[DFT-r2SCAN] NbGeSb [P4/nmm, no. 129]: volume = 19 Å³/atom